DFT results

Within LAK ΔSCF on r2SCAN geometries, an In atom (with a share of the trapped electrons; neighbours O at 2.04, 2.18, 2.23, 2.34 and 2.59 Å; nearest metal Zn at 2.65 Å; 2.31 Å from the defect) at an O vacancy (charge 0; the missing O was bonded to 1 In, 1 Ga and 2 Zn; nearest metals Zn at 1.4 Å, Zn at 1.7 Å, In at 2.3 Å, Ga at 2.7 Å and Ga at 3.1 Å) in a-InGaZnO4 (cooling rate 3 K/ps) (remark: not checked against measurements; a learned potential made the glass; includes a lasting rearrangement of the glass) is found to have a core-level In 3d binding-energy shift (relative to its element's mean in the defect-free film) of -0.60 eV. The nearest metal to an H on metal at an O vacancy holding two H (charge +2) in In2O3 in the amorphous phase was studied in LAK ΔSCF on r2SCAN geometries (remark: not checked against measurements; a learned potential made the glass; without the cell's charged background, about 0.2 eV higher per unit of positive charge), where its core-level In 3d binding-energy shift (relative to its element's mean in the defect-free film, mean over 4 sites where that is In) equals 0.29 eV, its core-level In 3d binding-energy shift (relative to its element's mean in the defect-free film, lowest of 4 sites where that is In) equals 0.05 eV and its core-level In 3d binding-energy shift (relative to its element's mean in the defect-free film, highest of 4 sites where that is In) equals 0.47 eV.